Calculations on near-interface H interstitial in GeO₂/Ge(111) (6.2 Å deep in the Ge from interface 1, bonds to 2 Ge at charge +1 vs. 1 Ge at charge -1) with TASK (remark: one site in one model; shallow levels aren't counted) yield an equilibrium charge state at E_F = E_VBM of Ge of 1 e and a stable charge state at the Ge CBM of -1 e.
Calculations on aqueous [La(C2H4NO2)(OH)(H2O)7]⁺ (tricapped trigonal prismatic, singlet, ligand bound by 1 carboxyl O; ligand, in any protonation state: glycinate) with ωB97M-V/SMD//B3LYP-D4 with no outer waters yield an IAO net charge q(La) of 1.67 e, a glycinate group charge from IAO analysis of -0.58 e, a partial charge on the hydroxide ligand from intrinsic atomic orbital analysis of -0.59 e, a mean q_IAO per H₂O ligand of 0.07 e and a net atomic charge of the most positive H from IAO population analysis of 0.425 e.
Calculations on the reaction Zn(OCH3)* + F* + Si(CH3)3(OCH3)(g) → Zn(OCH3)2* + SiF(CH3)3(g) at the added Zn atom (originally bonded to 5 F) on ZnF₂(110) with a single ZnF₂ unit added (1.65 nm² supercell) with rev-vdW-DF2//r2SCAN+rVV10 (remark: not checked against measurements) yield an energy of reaction for ligand uptake of -0.39 eV.
With r2SCAN+rVV10, we obtain for the reaction In-O + HCl → In-Cl + H-O of one molecule with one In-O bond in InGaZnO₄ in non-crystalline form (at one 2.09 Å bond picked as typical, with the attacked In bonded to 5 O, and the leaving O to 1 Ga, 1 Zn and 1 In at angles of 102° and 137° to the bond, in the product) (remark: a learned potential made the glass; other bonds change too; the molecule falls apart with no barrier; the attacked bond doesn't fully break) an interatomic distance from the attacked In center to the leaving-group O of 2.26 Å, a r(In_attacked–Cl_molecule) of 2.47 Å, a d(Cl_molecule–H_transferred) of 2.67 Å and an O···H distance (leaving atom to transferred atom) of 1.01 Å.
Calculations on H₂O(ads) → OH(ads) + H(ads) on MeCp-covered Ir(211) (1.6 MeCp/nm²) (supercell area of 1.82 nm²) with rev-vdW-DF2 yield a transition-state O–H bond length for the bond being broken of 1.38 Å, an absolute value of the transition-state imaginary frequency, frozen slab of 1082 1/cm, a q_Bader(ads) at the TS of -0.20 e and a zero-point energy contribution to the forward activation barrier of -0.18 eV.
Calculations on the recoil ejection of AlF3 from the surface of fluorinated α-Al2O3(1-102), with 8.2 terminal F and 8.2 bridging F per nm² (kick along the outward normal to the group AlF3 as a whole with ligands that it shared with its neighbours, which has 3 Al-O and 4 F-Al bonds to the surface and whose Al lies 1.57 Å below the highest atom, 1.22 nm² cell at 0 K, one trajectory after a recoil of 9.952 eV) with r2SCAN molecular dynamics (remark: may be off, as the trajectory didn't conserve energy well) yield a normal kinetic energy of AlF₃ at 159.21 fs of 0.72 eV, a normal kinetic energy of AlF₃ at 201.02 fs of 0.53 eV and a normal kinetic energy of AlF₃ at 248.85 fs of 0.43 eV.
With r2SCAN+rVV10, we obtain for ZnEt2 adsorbed on GaN(0001), with H on three in four of the top Ga atoms (coverage 0.95 per nm², reacted: split into ZnC2H5 (on H) and C2H5 (on Ga), 1 Zn-C bond opened) (remark: not checked against measurements; the slab has an unscreened polarization field; other products may be lower) a reactive chemisorption energy, gas-phase reference (negative = exothermic) of -2.28 eV.
With r2SCAN+rVV10, we obtain for a free-standing (110) film of 6 cation layers cut from rutile (P42/mnm) TiO2 (2×1 cell, bare, doped with 2 Nd for Ti and 1 O vacancy per 38 Å² cell, dopants in the second cation layer) (remark: this method missed its lab check) a dopant segregation energy referenced to the mid-film site, negative when segregation is favored of -0.106 eV per Nd.
With HSE06 hybrid DFT, we obtain for Al on Ge's site next to F on O's site in alpha-quartz GeO2 (P3121) (in its lowest form at each charge) (remark: the supercell may bias an open shell's anisotropy; not checked against measurements) a dΔE_f/dε for (001) in-plane biaxial strain (positive in tension), q = +1, ε_F = 0 at the VBM of 4 meV/%, a strain derivative of the defect formation energy for uniaxial stress along [100] (tensile strain positive), charge state +1, E_F at the VBM, minimum over defect orientations of -1 meV/% and a maximum strain derivative of the defect formation energy over orientations, uniaxial tension along [100], charge state +1, Fermi level at the VBM of 5 meV/%.
With ωB97M-V without VV10//ωB97X-D3(BJ), we obtain for gaseous TiCl4(thf) (name: tetrachloro(tetrahydrofuran)titanium) (remark: not checked against measurements) an isotropic static electronic polarizability of 21.7 Å³.
Calculations on the transition state of the gas-phase abstraction Ru(cod)(CO)3 + CH3 → Ru(cyclo[CH2CH2CHCHCH2CHCHCH])(CO)3 + CH4 (doublet path; cod: 1,5-cyclooctadiene) with ωB97X-D3(BJ) yield a modulus of the imaginary frequency ω‡ of 1537 1/cm, an overall charge on the first reactant's atoms by Hirshfeld (stockholder) partitioning of 0.03 e and an excess of spin-up over spin-down electrons on the first reactant's atoms of 0.44.
Calculations on an extra Bi atom in hydrogenated amorphous silicon nitride (SiN:H) with 20% H (mean over cells' lowest sites) with r2SCAN+rVV10 on r2SCAN geometries (remark: not checked against measurements; the glass is a bond-switching model; the guest binds to a flaw of the glass in some cells) yield a charge-state transition level (3+/2+) referenced to the VBM of 0.40 eV, a charge-state transition level (2+/+) referenced to the VBM of 0.95 eV, a charge-state transition level (+/0) referenced to the VBM of 1.54 eV and a charge-state transition level (0/−) referenced to the VBM of 2.20 eV.
Calculations on layered hexagonal (held flat) ZnO with Ca on 8.33% of the cation sites (clamped to the wurtzite phase's (0001) plane at -1% biaxial strain, one quasi-random Zn44Ca4O48 cell) with GGA-PBEsol (remark: the same calculation in HSE06 missed its lab check) yield a calculated energy gap (counting any defect levels) of 1.14 eV.
With r2SCAN+rVV10, we obtain for zinc-site lead in ZnTe a number of unpaired electrons (q = +2) of 0.0, a number of unpaired electrons (q = +1) of 1, a number of unpaired electrons (q = 0) of 0.0 and a local magnetic moment on the Pb atom in charge state +1, within its PAW sphere of 0.08 μ_B.
Calculations on the reaction Ni(acac)2* → Ni(CH3C(O)CHC(CH2)O)(acac)* + H* on Ni/Si-terminated NiSi(111) precovered with 2.6 H per nm² (1.54 nm² cell, acac: acetylacetonate) with rev-vdW-DF2 yield a zero-point energy contribution to the forward activation barrier of -0.13 eV.
Calculations on the formation of SiH₂Cl* and Cl* from SiH₂Cl₂* on the Co/Si-terminated CoSi(100) slab with CH₂CHCH₂ preadsorbed at a surface density of 3.4 nm⁻² (supercell area of 1.17 nm²) with r2SCAN+rVV10//rev-vdW-DF2 (remark: the same calculation in rev-vdW-DF2 missed its lab check on clean surfaces' barriers; the layer rearranges into a higher form than its reference, and a lower one may exist; an adsorbed state may be short-lived; it may split as it lands; the saddle has no imaginary mode on a rigid slab; the slab's lower magnetic state isn't used) yield a barrier height from the adsorbed reactant to the transition state of 0.49 eV.